[r²SCAN+rVV10] K₄OBr₂ [#139]: density = 2.60 g/cm³, energy above competing phases = 2 meV/atom, cohesive energy = 3.01 eV/atom
[DFT (r2SCAN)] Ba₄Sr₂Y₃Sb₃O₁₈ [#1]: density = 6.19 g/cm³, energy above competing phases = 12 meV/atom, cohesive energy = 5.70 eV/atom